DFT results

[transition-state theory on r²SCAN+rVV10] bare ruthenium(0001), (tert-butylimido)tris(dimethylamido)tantalum adsorbed, supercell area 1.01 nm², p_gas = 10 Pa (remark: crowded by its periodic images): log10 of the equilibrium fractional coverage by the intact molecule at 250 °C, ignoring reactions = 0.0